First-principles data

La11Cr4ThN20 (space group C2) by r2SCAN → surface energy of the lowest termination of the easiest face 1.17 J/m²
Mn16Ni47B (space group I4/mmm) by r2SCAN → largest atomic moment 3.54 μB, magnetisation 1.44 T, size of the spin polarisation at Fermi level 30 %, lead of parallel spins over the best other order 59 meV per magnetic atom
Sr₅Ge₂Te₂ (space group Cmce, #64) by r2SCAN+rVV10 → volume 32.6 Å³/atom
LuY₉Co₈Al₆ (space group Pm, #6) by r2SCAN → largest atomic moment 1.41 μB, size of the spin polarisation at Fermi level 6 %
Fe₃SnGe₂ (space group P6/mmm, #191) by PBEsol → shear modulus 75 GPa, Young's modulus 195 GPa
Zn₄Fe₂O₇ (space group C2/m, #12) by r2SCAN+U → density 3.81 g/cm³, energy above competing phases 170 meV/atom
LiSr8Cu3(AsO4)7(ClO4) (space group P1) by r2SCAN+U → volume 15.5 Å³/atom
La2TiO5 (space group P21/c) by HSE06 → theoretical least direct gap 5.39 eV, density 5.40 g/cm³, energy above competing phases 39 meV/atom [experimental value: La2TiO5 (Pnma): density 5500 kg/m³]